Relaxed structures from a DFT study of Ir on Ag's site at the 1/2⟨110⟩ edge dislocation in Ag (Fm-3m)

They can include metastable forms and reference structures, such as a clean host or a free molecule. Learned potentials proposed many of the starting structures, and made any amorphous part.

The defect in the dipole's cell (Ag743Ir), relaxed in PBEsol with the first 504 atoms held:
744
Lattice="44.7243 0 0 0.0742 28.0606 2.4825 0 0 9.93" pbc="T T T"
Ag 2.851 1.278 0.74
Ag 17.828 1.309 0.727
Ag 5.831 1.37 0.713
Ag 8.823 1.406 0.7
Ag 11.834 1.407 0.698
Ag 14.84 1.382 0.706
Ag 21.371 8.113 0.733
Ag 35.686 0.871 0.828
Ag 38.652 0.923 0.821
Ag 41.619 1.02 0.801
Ag 44.594 1.149 0.772
Ag 20.813 1.187 0.76
Ag 2.205 8.219 0.763
Ag 18.615 8.267 0.823
Ag 4.942 8.344 0.886
Ag 15.89 8.344 0.969
Ag 7.666 8.354 1.034
Ag 10.408 8.318 1.119
Ag 13.159 8.323 1.093
Ag 7.291 3.689 1.427
Ag 10.323 3.689 1.405
Ag 13.361 3.683 1.412
Ag 16.388 3.652 1.448
Ag 22.384 3.413 1.539
Ag 1.283 3.509 1.516
Ag 19.396 3.549 1.497
Ag 4.277 3.631 1.471
Ag 34.165 10.188 1.512
Ag 36.99 10.206 1.524
Ag 39.812 10.262 1.542
Ag 28.304 3.215 1.581
Ag 31.247 3.175 1.585
Ag 34.188 3.17 1.587
Ag 37.128 3.201 1.586
Ag 25.353 3.294 1.567
Ag 40.073 3.27 1.574
Ag 43.03 3.377 1.551
Ag 42.62 10.367 1.566
Ag 0.684 10.513 1.605
Ag 20.121 10.562 1.635
Ag 39.712 17.345 1.584
Ag 3.462 10.659 1.667
Ag 6.243 10.733 1.748
Ag 17.342 10.686 1.708
Ag 42.49 17.479 1.653
Ag 0.55 17.631 1.697
Ag 3.353 17.748 1.724
Ag 6.171 17.817 1.743
Ag 14.646 17.824 1.748
Ag 9.02 10.729 1.817
Ag 11.79 10.718 1.832
Ag 14.562 10.723 1.789
Ag 8.997 17.844 1.758
Ag 11.822 17.844 1.761
Ag 8.808 5.973 2.09
Ag 11.844 5.965 2.076
Ag 14.892 5.957 2.115
Ag 17.975 5.896 2.209
Ag 5.738 5.956 2.161
Ag 41.464 5.625 2.344
Ag 23.972 5.651 2.331
Ag 44.409 5.737 2.311
Ag 21.005 5.773 2.288
Ag 2.676 5.865 2.253
Ag 29.819 5.511 2.363
Ag 32.726 5.492 2.366
Ag 35.631 5.503 2.367
Ag 38.542 5.545 2.361
Ag 26.904 5.562 2.354
Ag 38.371 12.588 2.378
Ag 41.173 12.672 2.41
Ag 43.964 12.809 2.443
Ag 7.437 27.154 2.445
Ag 10.408 27.176 2.444
Ag 13.383 27.163 2.445
Ag 2.026 12.96 2.481
Ag 4.818 13.067 2.527
Ag 40.976 19.775 2.482
Ag 40.269 26.726 2.541
Ag 43.249 26.849 2.509
Ag 1.503 26.981 2.479
Ag 4.472 27.089 2.455
Ag 16.354 27.112 2.452
Ag 7.614 13.105 2.576
Ag 10.404 13.104 2.605
Ag 13.193 13.098 2.594
Ag 15.985 13.076 2.55
Ag 43.745 19.926 2.555
Ag 1.839 20.052 2.575
Ag 4.688 20.14 2.578
Ag 7.549 20.188 2.581
Ag 10.413 20.203 2.584
Ag 13.275 20.193 2.583
Ag 37.287 26.649 2.564
Ag 1.36 1.215 3.238
Ag 4.34 1.331 3.207
Ag 19.32 1.252 3.226
Ag 7.325 1.394 3.187
Ag 10.328 1.41 3.181
Ag 13.339 1.399 3.183
Ag 16.335 1.353 3.197
Ag 31.307 7.837 3.17
Ag 34.17 7.833 3.171
Ag 25.595 7.933 3.179
Ag 28.447 7.867 3.174
Ag 37.033 7.854 3.174
Ag 39.893 7.911 3.177
Ag 22.768 8.042 3.195
Ag 42.737 8.008 3.181
Ag 0.821 8.142 3.21
Ag 39.749 14.986 3.238
Ag 34.2 0.86 3.31
Ag 37.169 0.891 3.308
Ag 40.134 0.966 3.295
Ag 43.105 1.082 3.269
Ag 19.987 8.192 3.252
Ag 3.578 8.291 3.299
Ag 42.539 15.107 3.282
Ag 0.601 15.26 3.319
Ag 17.251 8.322 3.375
Ag 6.304 8.363 3.445
Ag 3.395 15.386 3.351
Ag 6.198 15.457 3.383
Ag 9.004 15.478 3.409
Ag 11.808 15.476 3.415
Ag 14.612 15.46 3.395
Ag 0.195 22.325 3.434
Ag 3.134 22.431 3.405
Ag 6.052 22.502 3.391
Ag 8.961 22.537 3.387
Ag 11.866 22.54 3.388
Ag 14.774 22.515 3.392
Ag 14.527 8.338 3.522
Ag 41.941 22.197 3.485
Ag 9.034 8.334 3.572
Ag 11.785 8.315 3.603
Ag 38.895 22.092 3.571
Ag 5.781 3.67 3.93
Ag 8.806 3.692 3.894
Ag 11.843 3.686 3.887
Ag 14.876 3.675 3.91
Ag 23.871 3.349 4.037
Ag 41.549 3.32 4.047
Ag 44.516 3.442 4.017
Ag 20.892 3.481 4.002
Ag 2.778 3.575 3.977
Ag 17.894 3.609 3.955
Ag 35.578 10.193 3.999
Ag 38.402 10.228 4.015
Ag 41.218 10.309 4.035
Ag 26.83 3.249 4.058
Ag 29.776 3.19 4.066
Ag 32.718 3.168 4.068
Ag 35.658 3.181 4.069
Ag 38.599 3.23 4.064
Ag 44.016 10.436 4.065
Ag 2.073 10.59 4.115
Ag 41.101 17.405 4.104
Ag 18.733 10.634 4.151
Ag 4.852 10.708 4.189
Ag 15.952 10.715 4.233
Ag 43.88 17.557 4.16
Ag 1.949 17.695 4.195
Ag 4.76 17.789 4.216
Ag 7.584 17.835 4.234
Ag 10.41 17.846 4.244
Ag 13.234 17.837 4.239
Ag 43.327 24.556 4.23
Ag 1.575 24.684 4.197
Ag 4.529 24.784 4.176
Ag 7.472 24.844 4.168
Ag 16.298 24.805 4.175
Ag 10.412 24.866 4.168
Ag 13.353 24.854 4.169
Ag 7.633 10.738 4.27
Ag 10.406 10.721 4.314
Ag 13.175 10.72 4.3
Ag 40.337 24.427 4.273
Ag 16.433 5.937 4.64
Ag 7.278 5.972 4.6
Ag 10.327 5.968 4.559
Ag 13.363 5.963 4.571
Ag 19.499 5.839 4.736
Ag 4.199 5.92 4.693
Ag 28.363 5.532 4.842
Ag 31.273 5.498 4.847
Ag 34.178 5.494 4.849
Ag 37.086 5.52 4.848
Ag 25.441 5.602 4.827
Ag 40.001 5.581 4.837
Ag 22.495 5.708 4.795
Ag 42.932 5.678 4.812
Ag 1.173 5.801 4.769
Ag 36.968 12.568 4.845
Ag 39.773 12.623 4.877
Ag 42.57 12.736 4.909
Ag 0.633 12.886 4.944
Ag 39.609 19.711 4.902
Ag 2.988 27.04 4.948
Ag 5.954 27.127 4.931
Ag 14.869 27.143 4.93
Ag 17.839 27.069 4.942
Ag 8.922 27.17 4.926
Ag 11.896 27.174 4.927
Ag 3.421 13.022 4.986
Ag 17.383 13.045 5.007
Ag 6.216 13.094 5.035
Ag 42.354 19.851 5.01
Ag 38.779 26.68 5.037
Ag 41.759 26.784 5.008
Ag 44.739 26.916 4.976
Ag 9.01 13.107 5.078
Ag 11.798 13.101 5.087
Ag 14.588 13.092 5.058
Ag 0.425 19.994 5.052
Ag 3.261 20.101 5.06
Ag 6.118 20.168 5.062
Ag 8.981 20.199 5.065
Ag 11.844 20.201 5.067
Ag 14.705 20.178 5.064
Ag 44.594 1.149 5.736
Ag 20.813 1.187 5.725
Ag 2.851 1.278 5.705
Ag 17.828 1.309 5.692
Ag 5.831 1.37 5.678
Ag 8.823 1.406 5.665
Ag 11.834 1.407 5.663
Ag 14.84 1.382 5.671
Ag 29.877 7.848 5.654
Ag 32.739 7.832 5.652
Ag 35.602 7.84 5.655
Ag 27.019 7.895 5.659
Ag 38.464 7.878 5.658
Ag 24.177 7.982 5.667
Ag 41.318 7.954 5.66
Ag 21.371 8.113 5.698
Ag 44.147 8.07 5.673
Ag 2.206 8.219 5.728
Ag 38.352 14.95 5.695
Ag 41.145 15.039 5.744
Ag 35.686 0.87 5.793
Ag 38.651 0.923 5.786
Ag 41.619 1.02 5.766
Ag 18.615 8.267 5.788
Ag 43.932 15.184 5.784
Ag 1.997 15.329 5.818
Ag 4.796 15.429 5.849
Ag 4.942 8.344 5.851
Ag 15.89 8.344 5.934
Ag 16.013 15.44 5.86
Ag 7.601 15.472 5.88
Ag 10.407 15.479 5.898
Ag 13.21 15.471 5.89
Ag 43.437 22.262 5.939
Ag 1.668 22.382 5.9
Ag 4.594 22.471 5.879
Ag 7.507 22.523 5.871
Ag 10.414 22.542 5.87
Ag 13.32 22.531 5.872
Ag 7.666 8.354 5.999
Ag 40.428 22.137 6.005
Ag 10.408 8.318 6.084
Ag 13.159 8.323 6.058
Ag 4.277 3.631 6.436
Ag 7.291 3.689 6.392
Ag 10.324 3.689 6.37
Ag 13.361 3.683 6.378
Ag 16.388 3.652 6.413
Ag 28.304 3.215 6.546
Ag 25.353 3.294 6.532
Ag 40.073 3.27 6.54
Ag 22.384 3.413 6.504
Ag 43.03 3.377 6.516
Ag 1.283 3.509 6.481
Ag 19.396 3.549 6.462
Ag 34.165 10.188 6.477
Ag 36.99 10.206 6.489
Ag 39.812 10.262 6.507
Ag 42.62 10.367 6.531
Ag 39.712 17.345 6.549
Ag 31.247 3.175 6.55
Ag 34.188 3.17 6.552
Ag 37.128 3.201 6.55
Ag 0.684 10.512 6.57
Ag 20.121 10.562 6.6
Ag 3.462 10.659 6.632
Ag 42.49 17.479 6.618
Ag 8.942 24.859 6.65
Ag 6.243 10.733 6.713
Ag 17.343 10.687 6.673
Ag 0.55 17.631 6.662
Ag 3.353 17.748 6.689
Ag 6.171 17.817 6.708
Ag 8.997 17.844 6.723
Ag 11.822 17.844 6.725
Ag 14.646 17.824 6.713
Ag 41.834 24.489 6.733
Ag 0.092 24.622 6.695
Ag 3.054 24.738 6.667
Ag 6.001 24.819 6.653
Ag 14.825 24.834 6.654
Ag 11.883 24.864 6.651
Ag 9.02 10.73 6.781
Ag 11.79 10.718 6.797
Ag 14.563 10.723 6.754
Ag 38.835 24.379 6.779
Ag 11.843 5.965 7.041
Ag 5.738 5.956 7.126
Ag 8.807 5.973 7.055
Ag 14.893 5.957 7.08
Ag 2.676 5.865 7.218
Ag 17.974 5.896 7.174
Ag 29.819 5.511 7.328
Ag 32.726 5.492 7.331
Ag 35.631 5.503 7.332
Ag 38.542 5.546 7.326
Ag 26.904 5.562 7.319
Ag 41.464 5.625 7.309
Ag 23.972 5.651 7.296
Ag 44.409 5.737 7.276
Ag 21.005 5.773 7.252
Ag 38.371 12.589 7.343
Ag 41.173 12.673 7.375
Ag 43.964 12.809 7.408
Ag 2.026 12.96 7.446
Ag 40.976 19.775 7.447
Ag 1.503 26.981 7.444
Ag 4.472 27.089 7.42
Ag 16.354 27.112 7.416
Ag 7.437 27.154 7.41
Ag 10.408 27.176 7.409
Ag 13.383 27.163 7.411
Ag 4.818 13.067 7.492
Ag 7.614 13.105 7.541
Ag 15.985 13.076 7.515
Ag 43.745 19.926 7.52
Ag 1.839 20.052 7.54
Ag 4.688 20.14 7.543
Ag 7.549 20.188 7.546
Ag 10.413 20.203 7.549
Ag 13.275 20.193 7.548
Ag 37.287 26.649 7.529
Ag 40.269 26.726 7.506
Ag 43.249 26.849 7.474
Ag 10.404 13.104 7.57
Ag 13.192 13.098 7.559
Ag 10.327 1.41 8.146
Ag 13.339 1.398 8.148
Ag 31.307 7.837 8.135
Ag 34.17 7.833 8.136
Ag 25.595 7.933 8.144
Ag 28.447 7.867 8.139
Ag 37.033 7.854 8.139
Ag 39.893 7.911 8.141
Ag 42.737 8.008 8.146
Ag 43.105 1.082 8.234
Ag 1.36 1.215 8.203
Ag 4.34 1.331 8.172
Ag 19.32 1.252 8.191
Ag 7.325 1.394 8.152
Ag 16.335 1.353 8.162
Ag 22.768 8.043 8.16
Ag 0.821 8.142 8.175
Ag 19.987 8.192 8.217
Ag 39.749 14.986 8.203
Ag 42.539 15.107 8.247
Ag 34.2 0.86 8.275
Ag 37.169 0.891 8.273
Ag 40.134 0.966 8.26
Ag 3.578 8.291 8.264
Ag 17.251 8.322 8.34
Ag 0.601 15.26 8.284
Ag 3.395 15.386 8.316
Ag 6.198 15.457 8.348
Ag 6.304 8.363 8.41
Ag 9.004 15.478 8.374
Ag 11.808 15.476 8.38
Ag 14.612 15.46 8.36
Ag 41.941 22.198 8.45
Ag 0.196 22.325 8.399
Ag 3.134 22.43 8.37
Ag 6.052 22.502 8.356
Ag 8.961 22.537 8.352
Ag 11.866 22.54 8.353
Ag 14.774 22.515 8.357
Ag 9.034 8.333 8.537
Ag 14.527 8.338 8.487
Ag 38.895 22.092 8.536
Ag 11.785 8.315 8.568
Ag 2.778 3.575 8.942
Ag 17.894 3.609 8.92
Ag 5.782 3.67 8.895
Ag 8.805 3.692 8.86
Ag 11.843 3.686 8.852
Ag 14.877 3.675 8.874
Ag 26.83 3.249 9.023
Ag 29.776 3.19 9.031
Ag 32.718 3.168 9.033
Ag 35.658 3.181 9.034
Ag 38.599 3.23 9.029
Ag 23.871 3.349 9.002
Ag 41.55 3.319 9.012
Ag 44.516 3.442 8.982
Ag 20.893 3.481 8.967
Ag 35.578 10.193 8.964
Ag 38.402 10.228 8.98
Ag 41.218 10.309 9
Ag 44.016 10.436 9.03
Ag 2.073 10.59 9.08
Ag 18.732 10.634 9.116
Ag 41.101 17.405 9.068
Ag 43.88 17.557 9.124
Ag 4.529 24.783 9.141
Ag 7.472 24.844 9.133
Ag 16.298 24.805 9.14
Ag 10.413 24.866 9.133
Ag 13.353 24.854 9.134
Ag 4.852 10.708 9.154
Ag 7.633 10.737 9.235
Ag 15.952 10.715 9.198
Ag 1.949 17.695 9.159
Ag 4.761 17.789 9.18
Ag 7.584 17.835 9.198
Ag 10.41 17.847 9.208
Ag 13.234 17.837 9.203
Ag 40.337 24.427 9.238
Ag 43.327 24.556 9.195
Ag 1.575 24.684 9.162
Ag 10.405 10.721 9.279
Ag 13.175 10.721 9.265
Ag 10.328 5.968 9.524
Ag 13.363 5.963 9.535
Ag 16.434 5.937 9.606
Ag 7.278 5.973 9.566
Ag 1.173 5.801 9.734
Ag 19.5 5.839 9.701
Ag 4.199 5.92 9.658
Ag 28.363 5.532 9.807
Ag 31.273 5.498 9.812
Ag 34.178 5.494 9.814
Ag 37.086 5.52 9.813
Ag 25.441 5.602 9.792
Ag 40.001 5.581 9.802
Ag 22.495 5.708 9.76
Ag 42.932 5.678 9.777
Ag 36.968 12.568 9.81
Ag 39.773 12.623 9.842
Ag 42.57 12.736 9.874
Ag 0.633 12.886 9.909
Ag 39.609 19.711 9.866
Ag 44.739 26.916 9.94
Ag 2.988 27.04 9.912
Ag 5.954 27.127 9.895
Ag 14.869 27.143 9.894
Ag 17.839 27.069 9.906
Ag 8.921 27.17 9.89
Ag 11.896 27.174 9.892
Ag 3.421 13.022 9.951
Ag 17.383 13.045 9.972
Ag 6.216 13.094 10
Ag 9.01 13.106 10.043
Ag 14.588 13.092 10.023
Ag 42.354 19.851 9.974
Ag 0.425 19.994 10.016
Ag 3.261 20.101 10.024
Ag 6.118 20.168 10.026
Ag 8.981 20.199 10.029
Ag 11.844 20.201 10.031
Ag 14.705 20.178 10.028
Ag 38.779 26.68 10.001
Ag 41.759 26.784 9.972
Ag 11.798 13.101 10.052
Ag 29.877 7.848 10.619
Ag 32.739 7.832 10.617
Ag 35.602 7.84 10.62
Ag 27.019 7.895 10.624
Ag 38.464 7.878 10.623
Ag 24.177 7.982 10.632
Ag 41.318 7.954 10.625
Ag 44.147 8.07 10.638
Ag 38.352 14.95 10.66
Ag 41.145 15.039 10.708
Ag 43.932 15.184 10.748
Ag 1.997 15.329 10.782
Ag 4.796 15.429 10.813
Ag 16.014 15.439 10.824
Ag 7.601 15.472 10.844
Ag 4.595 22.471 10.843
Ag 7.507 22.523 10.835
Ag 10.414 22.542 10.834
Ag 13.32 22.531 10.836
Ag 10.406 15.479 10.862
Ag 13.21 15.471 10.854
Ag 43.437 22.262 10.903
Ag 1.668 22.382 10.864
Ag 40.428 22.137 10.969
Ag 3.054 24.739 11.631
Ag 6.002 24.819 11.617
Ag 14.825 24.834 11.618
Ag 8.943 24.859 11.614
Ag 11.883 24.864 11.615
Ag 38.835 24.379 11.743
Ag 41.834 24.489 11.697
Ag 0.092 24.622 11.659
Ag 26.769 0.943 0.817
Ag 29.738 0.879 0.826
Ag 32.712 0.858 0.828
Ag 23.796 1.052 0.792
Ag 28.516 10.223 1.529
Ag 31.339 10.193 1.513
Ag 25.702 10.291 1.552
Ag 22.903 10.408 1.586
Ag 25.844 17.401 1.588
Ag 23.061 17.521 1.654
Ag 20.273 17.667 1.698
Ag 17.466 17.769 1.727
Ag 32.766 19.718 2.15
Ag 30.013 19.706 2.218
Ag 35.518 19.691 2.204
Ag 32.76 12.556 2.337
Ag 35.565 12.558 2.349
Ag 38.247 19.675 2.345
Ag 27.154 12.616 2.384
Ag 29.957 12.571 2.352
Ag 24.356 12.713 2.421
Ir 27.307 19.673 2.353
Ag 21.568 12.854 2.458
Ag 18.78 12.996 2.499
Ag 24.595 19.817 2.481
Ag 25.294 26.751 2.537
Ag 22.306 26.886 2.502
Ag 19.326 27.015 2.471
Ag 21.818 19.962 2.552
Ag 18.989 20.08 2.575
Ag 16.136 20.154 2.58
Ag 31.272 26.625 2.571
Ag 34.287 26.624 2.572
Ag 28.276 26.66 2.563
Ag 31.374 14.934 3.152
Ag 34.162 14.928 3.153
Ag 36.953 14.932 3.188
Ag 25.788 15.025 3.24
Ag 28.582 14.954 3.19
Ag 28.253 0.905 3.305
Ag 31.224 0.863 3.31
Ag 25.282 0.992 3.289
Ag 22.304 1.118 3.259
Ag 22.998 15.148 3.286
Ag 20.211 15.298 3.326
Ag 17.415 15.407 3.36
Ag 20.631 22.357 3.428
Ag 17.694 22.454 3.403
Ag 26.658 22.078 3.548
Ag 23.605 22.231 3.477
Ag 29.73 22.075 3.648
Ag 32.776 22.068 3.677
Ag 35.817 22.06 3.652
Ag 32.774 17.316 3.918
Ag 35.543 17.3 3.949
Ag 29.928 10.205 4.003
Ag 32.753 10.188 3.993
Ag 24.301 10.344 4.049
Ag 27.109 10.252 4.021
Ag 30.009 17.305 3.954
Ag 38.321 17.309 4.025
Ag 27.23 17.351 4.011
Ag 21.511 10.482 4.09
Ag 24.44 17.438 4.105
Ag 21.665 17.596 4.161
Ag 18.871 17.724 4.197
Ag 16.057 17.802 4.221
Ag 22.227 24.591 4.222
Ag 19.254 24.715 4.192
Ag 31.253 24.345 4.343
Ag 34.298 24.343 4.344
Ag 25.229 24.443 4.265
Ag 28.22 24.36 4.317
Ag 37.328 24.351 4.318
Ag 31.395 19.715 4.648
Ag 34.147 19.71 4.645
Ag 28.662 19.7 4.734
Ag 31.361 12.56 4.824
Ag 34.164 12.555 4.824
Ag 36.884 19.674 4.751
Ag 28.556 12.586 4.85
Ag 25.755 12.656 4.884
Ag 22.961 12.777 4.921
Ag 25.959 19.732 4.883
Ag 20.175 12.93 4.961
Ag 23.208 19.887 5.007
Ag 20.406 20.027 5.05
Ag 26.782 26.7 5.035
Ag 23.801 26.814 4.999
Ag 20.816 26.951 4.968
Ag 17.564 20.122 5.061
Ag 29.77 26.639 5.051
Ag 32.78 26.622 5.054
Ag 35.79 26.632 5.051
Ag 32.769 14.931 5.631
Ag 29.98 14.939 5.651
Ag 35.558 14.927 5.65
Ag 27.185 14.985 5.69
Ag 24.392 15.074 5.746
Ag 26.769 0.943 5.782
Ag 29.738 0.88 5.791
Ag 32.712 0.857 5.792
Ag 23.795 1.053 5.758
Ag 21.606 15.225 5.789
Ag 18.814 15.36 5.826
Ag 22.114 22.297 5.932
Ag 19.159 22.411 5.897
Ag 16.232 22.488 5.879
Ag 25.127 22.161 5.992
Ag 28.199 22.082 6.101
Ag 37.352 22.067 6.1
Ag 31.257 22.069 6.157
Ag 34.293 22.064 6.154
Ag 31.388 17.316 6.411
Ag 34.156 17.309 6.41
Ag 28.517 10.221 6.494
Ag 31.34 10.194 6.479
Ag 25.703 10.29 6.517
Ag 22.904 10.408 6.55
Ag 28.614 17.318 6.459
Ag 36.931 17.296 6.466
Ag 25.834 17.378 6.542
Ag 23.057 17.518 6.619
Ag 20.27 17.666 6.665
Ag 17.465 17.769 6.693
Ag 23.722 24.52 6.722
Ag 20.737 24.656 6.689
Ag 17.774 24.765 6.664
Ag 29.739 24.349 6.818
Ag 32.778 24.346 6.831
Ag 35.815 24.343 6.817
Ag 26.721 24.4 6.778
Ag 32.77 19.72 7.113
Ag 30.019 19.701 7.173
Ag 35.518 19.691 7.17
Ag 27.154 12.614 7.347
Ag 29.957 12.571 7.317
Ag 32.761 12.556 7.304
Ag 35.565 12.558 7.315
Ag 27.306 19.695 7.319
Ag 38.246 19.675 7.31
Ag 24.357 12.709 7.385
Ag 21.569 12.854 7.423
Ag 24.586 19.808 7.449
Ag 19.327 27.015 7.436
Ag 18.781 12.996 7.465
Ag 21.81 19.962 7.517
Ag 18.987 20.08 7.539
Ag 16.136 20.155 7.545
Ag 31.274 26.626 7.536
Ag 34.289 26.625 7.536
Ag 28.275 26.662 7.529
Ag 25.289 26.753 7.501
Ag 22.308 26.884 7.465
Ag 31.373 14.934 8.12
Ag 34.162 14.928 8.118
Ag 22.303 1.119 8.225
Ag 36.954 14.932 8.154
Ag 25.787 15.016 8.204
Ag 28.581 14.95 8.152
Ag 28.253 0.904 8.27
Ag 31.225 0.863 8.275
Ag 25.284 0.991 8.254
Ag 23 15.147 8.253
Ag 20.212 15.299 8.29
Ag 17.415 15.406 8.326
Ag 23.609 22.232 8.439
Ag 20.632 22.359 8.395
Ag 17.693 22.455 8.369
Ag 26.644 22.114 8.524
Ag 29.724 22.062 8.628
Ag 32.775 22.067 8.644
Ag 35.817 22.06 8.617
Ag 29.997 17.312 8.914
Ag 32.77 17.316 8.884
Ag 35.542 17.3 8.914
Ag 29.927 10.205 8.967
Ag 32.752 10.189 8.958
Ag 24.3 10.344 9.014
Ag 27.108 10.251 8.987
Ag 27.222 17.328 8.982
Ag 38.321 17.309 8.99
Ag 21.511 10.484 9.055
Ag 24.448 17.442 9.068
Ag 21.667 17.596 9.126
Ag 18.871 17.724 9.163
Ag 16.057 17.802 9.186
Ag 25.216 24.457 9.234
Ag 22.227 24.591 9.187
Ag 19.252 24.716 9.158
Ag 31.257 24.343 9.31
Ag 34.298 24.343 9.311
Ag 28.227 24.355 9.289
Ag 37.328 24.351 9.283
Ag 31.393 19.715 9.612
Ag 34.146 19.709 9.61
Ag 28.655 19.677 9.75
Ag 36.884 19.674 9.716
Ag 28.555 12.587 9.815
Ag 31.358 12.564 9.791
Ag 34.162 12.555 9.789
Ag 25.754 12.656 9.851
Ag 22.963 12.782 9.888
Ag 20.175 12.93 9.925
Ag 25.952 19.743 9.891
Ag 20.816 26.952 9.933
Ag 23.203 19.89 9.972
Ag 20.405 20.027 10.014
Ag 17.565 20.123 10.026
Ag 29.772 26.639 10.015
Ag 32.781 26.623 10.019
Ag 35.791 26.631 10.018
Ag 26.783 26.698 9.999
Ag 23.798 26.819 9.967
Ag 29.973 14.949 10.618
Ag 32.765 14.933 10.595
Ag 35.556 14.928 10.614
Ag 27.184 14.981 10.662
Ag 24.398 15.091 10.716
Ag 21.607 15.226 10.754
Ag 18.816 15.36 10.791
Ag 16.232 22.488 10.844
Ag 22.115 22.299 10.898
Ag 19.159 22.411 10.862
Ag 25.12 22.171 10.962
Ag 28.158 22.046 11.074
Ag 31.257 22.066 11.12
Ag 34.295 22.064 11.119
Ag 37.354 22.067 11.065
Ag 28.608 17.33 11.438
Ag 31.382 17.319 11.375
Ag 34.154 17.309 11.374
Ag 36.93 17.296 11.431
Ag 17.773 24.765 11.63
Ag 26.723 24.395 11.742
Ag 23.721 24.525 11.693
Ag 20.737 24.657 11.653
Ag 29.731 24.34 11.775
Ag 32.776 24.344 11.796
Ag 35.815 24.342 11.783
